Simulation summary

We ran DFT-r2SCAN on CdEuPb in P6$_{3}$mc, no. 186 and found that its electrons per atom (filled shells, Pb 6s) is 1.6, its band centre from the Fermi level (filled shells, Pb 6s) is -9.08 eV, its electrons per atom (filled shells, Pb 6p) is 3.3 and its band centre from the Fermi level (filled shells, Pb 6p) is -2.23 eV.
We ran r2SCAN+rVV10 on Ba3SnS5 in I4/mcm and found that its band centre from the valence band top (filled shells, S 3p) is -2.15 eV.
We ran r2SCAN+rVV10 on K3PmY2Te6 in C2/m and found that its electron density of states mass is 1.4 m_e, its effective density of conduction states at 300 K is 4e+19 per cm³, its distance to the next conduction band is 0.23 eV, its hole mass is 0.54 m_e, its hole density of states mass is 1.0 m_e and its effective density of valence states at 300 K is 2.6e+19 per cm³.
When the 151Eu Mössbauer parameters of EuF$_{8}$Y$_{2}$ in Cm, no. 8 is calculated with DFT-r2SCAN, the isomer shift against EuF3 (Eu) is -16.3 mm/s, the quadrupole coupling (Eu) is 10.75 mm/s, the field gradient Vzz (Eu) is 8.56 ×10²¹ V/m² and the field gradient's asymmetry (Eu) is 0.31.
When MnMo$_{4}$Ta$_{5}$ in P4/mmm, no. 123 is calculated with DFT-r2SCAN, the shear modulus is 89.4 GPa, the Young's modulus is 239 GPa, the Poisson ratio is 0.34, the density is 13.8 g/cm³, the hydrostatic bulk modulus is 243 GPa and the universal anisotropy index is 0.45.
We ran DFT-r2SCAN on Rb2CuAgH4 in Fddd, no. 70 and found that its computed least direct gap is 1.90 eV.
When CoNi$_{2}$O$_{6}$Sb in P1, no. 1 is calculated with r2SCAN+U shifted to the HSE06 gap, the refractive index at 589 nm (at 45° from b) is 2.35, the refractive index at 589 nm (at 51° from b) is 2.42 and the refractive index at 589 nm (at 31° from a) is 2.75.
We ran DFT-r2SCAN on CaMgSe$_{2}$ in R$\bar{3}$m, no. 166 and found that its electron density of states mass is 1.1 m_e, its effective density of conduction states at 300 K is 2.9e+19 per cm³, its distance to the next conduction band is 0.86 eV, its hole mass is 0.67 m_e, its hole density of states mass is 0.77 m_e and its effective density of valence states at 300 K is 1.7e+19 per cm³.
We ran DFT-r2SCAN on HfNbZn in Amm2, no. 38 and found that its volume is 17.9 Å³ per atom.
We ran DFT-r2SCAN on Ni$_{2}$RhSn$_{4}$ in R$\bar{3}$m, no. 166 and found that its mean interband ε2 from 800 to 2500 nm is 27.
When Co$_{7}$Si$_{2}$Y$_{3}$ in R$\bar{3}$m, no. 166 is calculated with DFT-r2SCAN, the electrons per atom (filled shells, Y 4d) is 2.3, the band centre from the Fermi level (filled shells, Y 4d) is -2.50 eV, the electrons per atom (filled shells, Co 3d) is 7.8, the band centre from the Fermi level (filled shells, Co 3d) is -2.38 eV, the electrons per atom (filled shells, Si 3p) is 3.0 and the band centre from the Fermi level (filled shells, Si 3p) is -4.25 eV.
We ran DFT-r2SCAN on Ca3CoN3 in Cmcm and found that its bulk over shear modulus is 1.88, its longitudinal sound speed is 6.73 km/s, its transverse sound speed is 3.76 km/s, its mean sound speed is 4.18 km/s, its Debye temperature is 505 K and its minimum lattice thermal conductivity is 1.3 W/(m K).
We ran r2SCAN+rVV10 on BaSbTe$_{3}$ in P2$_{1}$2$_{1}$2$_{1}$, no. 19 and found that its nearest neighbours (Sb–Te) is 2.86 Å, its nearest neighbours (Te–Te) is 3.07 Å and its nearest neighbours (Ba–Te) is 3.41 Å.
When CaRh$_{2}$ in P6$_{3}$/mmc, no. 194 is calculated with DFT-r2SCAN, the interband ε2 (0.5 eV) is 58, the interband ε2 (0.75 eV) is 66, the interband ε2 (1 eV) is 41, the interband ε2 (1.25 eV) is 39, the interband ε2 (1.5 eV) is 28 and the interband ε2 (2 eV) is 19.
We ran DFT-r2SCAN on Ca$_{2}$NiP$_{2}$Pt in Pmc2$_{1}$, no. 26 and found that its absorption of a small sphere in water (400 to 700 nm) is 14 μm²/μm³ and its absorption of a small sphere in water (700 to 1350 nm) is 2.3 μm²/μm³.
When Bi$_{4}$Ti in P4/mcc, no. 124 is calculated with r2SCAN+rVV10, the wavelength (dip in reflectance) is 740 nm and the reflectance (dip in reflectance) is 56 %.
We ran DFT-r2SCAN on NiRh$_{6}$W in C2/m, no. 12 and found that its plasma frequency is 4.47 eV, its rms Fermi velocity is 3.02 ×10⁵ m/s, its resistivity times mean free path is 8.24 ×10⁻¹⁶ Ω m², its lowest plasma frequency is 4.31 eV, its highest plasma frequency is 4.70 eV and its resistivity times mean free path along best axis is 7.53 ×10⁻¹⁶ Ω m².
When Br$_{2}$Cs$_{6}$H$_{3}$I in C2/m, no. 12 is calculated with r2SCAN+rVV10, the electron density of states mass is 0.54 m_e, the effective density of conduction states at 300 K is 9.8e+18 per cm³, the distance to the next conduction band is 0.34 eV, the hole mass is 13 m_e, the hole density of states mass is 12 m_e and the effective density of valence states at 300 K is 1e+21 per cm³.
We ran r2SCAN+rVV10 on HfNd$_{2}$Rb$_{2}$S$_{6}$ in C2/m, no. 12 and found that its electron density of states mass is 0.94 m_e, its effective density of conduction states at 300 K is 2.3e+19 per cm³, its distance to the next conduction band is 0.25 eV, its hole mass is 1.0 m_e, its hole density of states mass is 1.9 m_e and its effective density of valence states at 300 K is 6.7e+19 per cm³.
When SrRuO3 in I4/mcm is calculated with DFT-r2SCAN, the magnetisation is 0.39 T and the spin polarisation at Fermi level is -94 %. Measurements on SrRuO3 (orthorhombic, Pnma) find a saturation magnetisation of 0.25 T (0 K).
We ran DFT-r2SCAN on NaLaMgH6 in P3 and found that its distance to the next valence band is 0.15 eV.
We ran DFT-r2SCAN on Au$_{6}$Mg$_{5}$Ni in Immm, no. 71 and found that its states at the Fermi level per eV per atom of its element (Ni 3d) is 1.03 and its states at the Fermi level per eV per atom of its element (Au 5d) is 0.056.
When C14H20N2O10 in P-1 is calculated with r2SCAN+rVV10, the energy above hull is 168 meV/atom, the cohesive energy is 4.74 eV/atom and the density is 1.63 g/cm³.
When ordered Mg$_{0.875}$Zn$_{0.125}$ in I4/mmm, no. 139 is calculated with DFT-r2SCAN, the reflectance (450 nm) is 91 %, the reflectance (550 nm) is 91 %, the reflectance (633 nm) is 91 % and the reflectance (650 nm) is 91 %.
We ran DFT-r2SCAN on FeMnV$_{6}$ in Pm$\bar{3}$, no. 200 and found that its site moments (V) is -0.34 μB, its site moments (Mn) is 2.51 μB and its site moments (Fe) is 1.93 μB.
We ran DFT-r2SCAN on VMn in Pm-3m and found that its bulk modulus is 89 GPa.
When BeFr$_{2}$H$_{4}$ in Pnma, no. 62 is calculated with DFT-r2SCAN, the mean electron mass is 0.72 electron masses.
We ran DFT-r2SCAN on LaSnZr in P4/nmm, no. 129 and found that its interband ε2 (3 eV) is 13 and its interband ε2 (5 eV) is 6.8.
We ran r2SCAN+rVV10 on Dy(IO$_{3}$)$_{3}$·2H$_{2}$O in P$\bar{1}$, no. 2 and found that its mean Bader basin volume (Dy) is 12.9 Å³, its mean Bader basin volume (H) is 1.9 Å³, its mean Bader basin volume (I) is 16.0 Å³ and its mean Bader basin volume (O) is 15.0 Å³.
When As$_{3}$Ni$_{4}$SnSr$_{2}$ in P$\bar{4}$m2, no. 115 is calculated with DFT-r2SCAN, the electrons per atom (filled shells, Ni 3d) is 9.0, the band centre from the Fermi level (filled shells, Ni 3d) is -1.80 eV, the electrons per atom (filled shells, Sn 5s) is 1.5, the band centre from the Fermi level (filled shells, Sn 5s) is -7.69 eV, the electrons per atom (filled shells, Sn 5p) is 2.9 and the band centre from the Fermi level (filled shells, Sn 5p) is -3.34 eV.
We ran DFT-r2SCAN on C$_{2}$GaMn$_{4}$Zn in P$\bar{6}$m2, no. 187 and found that its shear modulus is 103 GPa, its Young's modulus is 250 GPa, its Poisson ratio is 0.22, its density is 6.89 g/cm³, its hydrostatic bulk modulus is 149 GPa and its universal anisotropy index is 0.00.
We ran DFT-r2SCAN on MnRhSn in P6$_{3}$/mmc, no. 194 and found that its plasma frequency is 5.78 eV, its rms Fermi velocity is 7.45 ×10⁵ m/s, its resistivity times mean free path is 11.3 ×10⁻¹⁶ Ω m², its lowest plasma frequency is 5.67 eV, its highest plasma frequency is 6.00 eV and its resistivity times mean free path along best axis is 9.93 ×10⁻¹⁶ Ω m².